The Mn_Co-H_i pair in Co (space group No. 225) (108-site supercell, 3.95 Å apart, sharing 1 host neighbour, H beside 6 Co) was studied in r²SCAN, where its shortest H-Co interatomic distance equals 1.78 angstrom.
Ru_Sc in AlSc (space group No. 221) (rich limits set by the pure elements or spontaneous vacancies, ignoring other compounds) was studied in optB86b-vdW on r2SCAN geometries (remark: not checked against measurements; may not be converged with the cell's size), where its heat of solution of bulk ruthenium at the Sc-rich limit equals 0.59 eV and its heat of solution of bulk ruthenium at the Al-rich limit equals -0.36 eV.
An added F atom (bonded to 3 Ga at 2.19 Å; 1.6 Å into the GaN from the interface at the Ga face (0001) of GaN) at an N vacancy with added F (charge +2; 1.6 Å into the GaN from the interface at the Ga face (0001) of GaN) in a stack of pseudomorphic Al0.25Ga0.75N on GaN(0001) was studied in HSE (remark: one small model of the interface; the alloy is an ordered stand-in), where its IAO atomic charge of fluorine in the electronic ground state equals -0.44 e.
MoNI₃_ads + H_ads → MoNI₂_ads + HI_ads on Mo₂N(001) (β phase, Mo/N-terminated) was studied in r2SCAN+rVV10//rev-vdW-DF2 (remark: the same calculation in rev-vdW-DF2 missed its lab check; the program warned about an electronic state; the barrier may be far too high, as the path may not begin at the reactant's lowest pose; the path's real top is probably higher; probably too high; only an estimate, as no saddle converged), where its activation barrier with respect to the separately adsorbed reactants equals 2.40 eV.
the reaction Ru(CH3CH(CH2)CH3)Cl3* → Ru(CH3C(CH2)CH3)Cl3* + H* on Al/Ru-terminated RuAl(110) was studied in harmonic transition-state theory on rev-vdW-DF2 (remark: this method missed its lab check on barriers; close to its periodic image, so may depend on the cell's size), where its log10 of the rate constant of the forward reaction in s⁻¹ at 200 °C equals 7.2, its log10 of the rate constant of the forward reaction in s⁻¹ at 300 °C equals 8.2, its log10 of the rate constant of the forward reaction in s⁻¹ at 400 °C equals 8.9 and its log10 of the reverse rate constant in s⁻¹ at 300 °C, per site at unit coverages equals 6.0.
Within r2SCAN+rVV10//rev-vdW-DF2, Al(CH₃)₂Cl* → Al(CH₃)Cl* + CH₃* on Al-terminated Al₃Ta(110) with 8.6 CH₃ nm⁻² preadsorbed (1.4 nm² cell) (remark: the same calculation in rev-vdW-DF2 missed its lab check on clean surfaces' barriers; the layer has a lower arrangement that the search missed; the layer rearranges into a higher form than its reference, and a lower one may exist; the clean surface was searched harder than the layer; it binds differently on the clean surface; the clean surface's value is doubtful) is found to have a change in transition-state energy from the clean surface, with both energies relative to the gas of 3.39 eV.
Within ωB97M-V//ωB97X-D3(BJ), the gas-phase ligand-exchange reaction HfH₂Cl₂ + SiH₄ → HfH₃Cl + SiH₃Cl is found to have an Eckart tunneling correction factor for the highest transition state at 100 °C of 1, an Eckart tunneling correction factor for the highest transition state at 200 °C of 1, an Eckart tunneling correction factor for the highest transition state at 300 °C of 1 and an Eckart tunneling correction factor for the highest transition state at 400 °C of 1.
The removal of one surface atom as AuCl3(g) on initially bare Au(111), after adsorbing 13.7 Cl per nm² (0.87 nm² cell) was studied in RPBE//r2SCAN+rVV10 (remark: not checked against measurements; a rebuilt layer, which a real surface needn't reach; an upper bound), where its minimum removal energy over the sites sampled, any ligands coming from the surface equals 0.32 eV.
Within HSE06 on r2SCAN geometries, an O atom (bonded to 2 Ga and 1 Zn; 3.05 Å from the defect) at an O vacancy (charge +2; the missing O was bonded to 2 Ga and 1 Zn; nearest metals Zn at 2.8 Å, Ga at 2.9 Å, Ga at 3.0 Å, Zn at 3.0 Å and Ga at 3.3 Å) in amorphous Ga-Zn-O with Ga:Zn = 1:2 (remark: such values missed their lab check; a learned potential made the glass; includes a lasting rearrangement of the glass) is found to have a ¹⁷O quadrupole coupling constant (C_Q) of 5.51 MHz.
The reaction GeH3SiH3(g) + H* → GeH3* + SiH4(g) (exchange with a surface group; the two bonds swap partners) at a surface Sn atom next to Ge on H/Ge(001)-(2×1) (2.56 nm² cell) was studied in ωB97M-V//r2SCAN+rVV10 with a CCSD(T) cluster correction (remark: not checked against measurements), where its adsorption energy of the reactant before it reacts (negative values mean binding) equals -0.46 eV.
The band of the torsion of OH bonded to Si (one mode per cell) at the reacting site before the step O-HfCl3* + iPrOH → O-HfCl2(OiPr)* + HCl (earlier: HfCl4 binds at O-H and loses Cl as HCl) on α-cristobalite SiO₂(101) surface with 4.9 single silanol groups per nm² (1.6 nm² cell) was studied in GGA-PBEsol (remark: not checked against measurements; rough, from few k-points), where its in-plane IR intensity per cell (x + y) equals 110 km/mol.
Within LDA on r2SCAN+rVV10 geometries, a free-standing (101) film of 8 cation layers cut from polar orthorhombic (Pca21) HfO2 (polar axis c, with 3 × (O added as a peroxide) on each face per 36 Å² cell) (remark: not checked against measurements) is found to have an E_vac(P+ face) − E_vac(P− face) of -2.01 eV.
An In atom (neighbours O at 2.14, 2.21, 2.21, 2.21, 2.28 and 2.29 Å; nearest metal Ga at 3.05 Å; 3.4 Å from the defect) at interstitial H (charge +1; as a hydroxyl; nearest metals Zn at 2.3 Å, Ga at 2.5 Å, In at 2.6 Å, In at 3.4 Å and In at 3.4 Å) in amorphous indium gallium zinc oxide with an atomic ratio of In:Ga:Zn = 4:1:1 was studied in HSE06 on r2SCAN geometries (remark: such values missed their lab check, which had only other elements; a learned potential made the glass; includes a lasting rearrangement of the glass), where its C_Q(¹¹⁵In) equals 214 MHz and its asymmetry parameter of the nuclear quadrupole interaction equals 0.82.
Within optB88-vdW//rev-vdW-DF2, chlorine transfer to the surface (WO₂Cl₂* → WO₂Cl* + Cl*) on tetragonal WSi₂(112) with Si termination and an initial Cl adatom density of 8.0 nm⁻² (1.24 nm² cell) (remark: the same calculation in rev-vdW-DF2 missed its lab check on clean surfaces' barriers; the layer has a lower arrangement that the search missed; the saddle has no imaginary mode on a rigid slab; the surface itself rearranges; the layer rearranges into a higher form than its reference, and a lower one may exist; may include a further rebuilding of the surface) is found to have a TS energy vs. gas-phase reactant of -0.47 eV and a change in transition-state energy from the clean surface, with both energies relative to the gas of 1.77 eV.
An O atom (bonded to 2 In and 1 Ga; 3.65 Å from the defect) at an O vacancy (charge 0; the missing O was bonded to 2 In and 1 Ga; nearest metals In at 1.6 Å, Ga at 1.7 Å, In at 2.2 Å, In at 3.1 Å and Zn at 3.5 Å) in amorphous In-Ga-Zn oxide (In:Ga:Zn = 3:1:1) was studied in r²SCAN (remark: not checked against measurements; a learned potential made the glass; with the core hole its sign may differ), where its O 1s XPS binding energy shift (initial-state approximation) referenced to the mean of all O sites in the defect-free film equals 0.22 eV and its defect-induced initial-state shift in the O 1s binding energy of the same atom equals 0.01 eV.
the reaction Rh(CH2CHCHCH2)(Cp)* → Rh(cyclo[CCHCHCHCH])(CH2CHCHCH2)* + H* on Rh(211) precovered with 7.9 O per nm² (1.78 nm² cell) was studied in rev-vdW-DF2 (remark: this method missed its lab check on clean surfaces' barriers; the surface itself rearranges; the layer rearranges into a higher form than its reference, and a lower one may exist), where its intrinsic activation energy of the surface step, from the adsorbed reactant equals 0.99 eV, its TS energy vs. gas-phase reactant equals -0.95 eV and its change in transition-state energy from the clean surface, with both energies relative to the gas equals 2.39 eV.
Within r2SCAN on HSE06 geometries, S on O's site in rutile SnO2 (space group P42/mnm) (charge +1, spin 1/2, about C2v symmetry, nucleus: S with 3 Sn at 2.36 to 2.40 Å, part of the defect and with the most spin) (remark: this charge is never the stable one) is found to have a quadrupole coupling constant (QCC) eQV_zz/h for sulfur-33 of -25.9 MHz and a Voronoi spin population of the atom of 0.693 electrons.
Within optB86b-vdW, a bilayer of PtSSe (Se-Pt-S from the bottom) on PtSSe (S-Pt-Se from the bottom) sliding from AbC AcB to AbC BaC stacking (sites lettered from the bottom, anions in capitals) (remark: not checked against measurements; sensitive to the choice of valence shells) is found to have a shear domain wall energy (Frenkel-Kontorova model) of 0.864 eV/nm, a tensile domain wall energy γDW from the Frenkel-Kontorova model of 1.434 eV/nm and a tensile domain wall thickness in the FK model of 4.95 nm.
the gas-phase ligand exchange WH3(O)Cl + SiH4 → WH4(O) + SiH3Cl was studied in PW6B95-D3(BJ)//ωB97X-D3(BJ) (remark: not checked against measurements), where its ΔH_rxn at 298 K equals 110.6 kJ/mol.
Within r2SCAN on HSE06 geometries, the (La_Al + Cl_O) complex in alpha-Al₂O₃ (charge 0, spin 1/2, about C1 symmetry, nucleus: O with 4 Al at 1.86 to 2.09 Å and 1 La at 2.81 Å, 2.81 Å from the atom with the most spin) (remark: this charge is never the stable one; in a test radical the isotropic part was over 25% off the all-electron value) is found to have an isotropic ¹⁷O HFCC of -63.0 MHz and an A_dip(¹⁷O) (A∥ = A_iso + 2A_dip) of -3.19 MHz.
Within r2SCAN+rVV10, the ligand transfer F* + CH3COOH → CH3COO* + HF, which hands CH3COO to a top Zr atom (originally bonded to 6 F) on β-phase ZrF₄(100) (1.54 nm² cell) (remark: the product has a lower form) is found to have a zero-point energy correction to the reaction energy, from separated reactants to separated products of -0.06 eV.
A Zn atom (bonded to 4 O at 1.90 to 2.16 Å) in amorphous Ga-Zn oxide (Ga:Zn = 1:1) (defect-free, quenched sample 3) was studied in r2SCAN with semicore states (remark: such values missed their lab check; a learned potential made the glass), where its nuclear quadrupole coupling constant C_Q of ⁶⁷Zn equals -27.7 MHz.
The (V_N + Mn_Ga) complex in alpha-GaN (charge 0, spin 5/2, about Cs symmetry, nucleus: Ga with 4 N at 1.92 to 1.97 Å, 3.25 Å from the atom with the most spin, mean of 2 alike) was studied in PBEsol on HSE06 geometries, where its ⁶⁹Ga quadrupole coupling constant equals -7.43 MHz and its Voronoi spin population of the atom equals 0.009 electrons.
Within optB86b-vdW on r2SCAN geometries, La migration by the vacancy mechanism in NbN (space group P-6m2) (on Nb's site, paired with a vacancy of Nb) (remark: the same calculation in r2SCAN missed its lab check) is found to have a Q at fixed vacancy concentration of 1.94 eV.